First-principles data

With r2SCAN+SOC, we obtain for Hf substituting for Zr (site 3 of 3) in ScZr5Ru4 [P4/mmm] (1 in 20) a density of states within about 0.4 eV of the Fermi energy of 0.707 states/eV per atom.
With TM, we obtain for Mo substituting for Hf in HfRhNiZn [I-4m2] (1 in 8) a density of states within about 0.4 eV of the Fermi energy of 0.440 states/eV per atom.
With HISS, we obtain for BaScO<sub>3</sub> [Pm-3m, No. 221] a density of states within about 0.4 eV of the Fermi energy of 0.782 states/eV per atom.
Calculations on copper at the silver position in Y<sub>4</sub>AgIn [P4/mmm, No. 123] (sublattice concentration 1/4) with r²SCAN yield a density of states within about 0.4 eV of the Fermi energy of 1.127 states/eV per atom.
With HSE, we obtain for nitrogen at the carbon position in LuB<sub>2</sub>C [Pbam, No. 55] (sublattice concentration 1/8) a density of states within about 0.4 eV of the Fermi energy of 0.158 states/eV per atom.
With HSE, we obtain for a neutral In vacancy in AgZn4In [F-43m] (24-atom cell) (remark: doubtful) a density of states within about 0.4 eV of the Fermi energy of 0.260 states/eV per atom.
With HISS, we obtain for zirconium at the hafnium position (14-fold site) in Hf<sub>4</sub>NiGe<sub>4</sub> [C2/m, No. 12] (sublattice concentration 1/12) a density of states within about 0.4 eV of the Fermi energy of 0.338 states/eV per atom.
Calculations on LaIrCoSi2 [I-4m2] with r2SCAN-L yield a density of states within about 0.4 eV of the Fermi energy of 0.562 states/eV per atom.
Calculations on O substituting for N in Zr3GeN [Cmcm] (1 in 6) with LDA yield a density of states within about 0.4 eV of the Fermi energy of 0.472 states/eV per atom.
With WC, we obtain for a neutral K vacancy in KLaFe2O6 [P4/mmm] (40-atom cell) a density of states within about 0.4 eV of the Fermi energy of 0.307 states/eV per atom, a spin polarisation in the vicinity of the Fermi level of -26.07 %, a total spin magnetic moment of the cell of 27.89 Bohr magnetons and a maximum atom-resolved spin moment of 2.826 Bohr magnetons.
Calculations on a neutral lanthanum vacancy (next to 4 Ga and 4 Zn) in La<sub>3</sub>Zn<sub>2</sub>Ga [Cmmm, No. 65] (periodic cell with 24 atoms) with GGA-PBEsol yield a density of states within about 0.4 eV of the Fermi energy of 1.028 states/eV per atom.
With rev-vdW-DF2, we obtain for lutetium at the yttrium position in La<sub>3</sub>YSb<sub>4</sub> [Cmmm, No. 65] (sublattice concentration 1/4) a density of states within about 0.4 eV of the Fermi energy of 0.183 states/eV per atom.
Calculations on Pd<sub>8</sub>Cu<sub>2</sub>In [C2/m, No. 12] with HSE yield a density of states within about 0.4 eV of the Fermi energy of 0.495 states/eV per atom.
Calculations on vanadium at the titanium position (8-fold site) in Ti<sub>5</sub>Ge<sub>3</sub> [P6<sub>3</sub>/mcm, No. 193] (sublattice concentration 1/20) with GGA-PBEsol yield a density of states within about 0.4 eV of the Fermi energy of 0.741 states/eV per atom.
Calculations on lead at the gallium position in UGa<sub>3</sub> [Pm-3m, No. 221] (sublattice concentration 1/24) with HSE yield a density of states within about 0.4 eV of the Fermi energy of 0.346 states/eV per atom, a total spin magnetic moment of the cell of 0.000 Bohr magnetons and a maximum atom-resolved spin moment of 2.312 Bohr magnetons.
Calculations on a neutral yttrium antisite on the tin site (site 2 of 2) in Y<sub>8</sub>InSn<sub>5</sub> [I-4, No. 82] (periodic cell with 28 atoms) with GGA-PBEsol yield a density of states within about 0.4 eV of the Fermi energy of 0.806 states/eV per atom.